Formula, Case, Theory, Remark, Product-state energy referenced to the isolated neutral passivated defect and gaseous H2O [eV]
a Si dangling bond (backed by two O and one Si) near the interface of SiO2 on Si(001) (model 2), "0.9 Å into the amorphous SiO2 from interface 1, total charge 0, reaction: Si-F + H2O → Si-OH + HF", r²SCAN, one path at one site in one model; the products have a lower arrangement; not checked against measurements, 0.17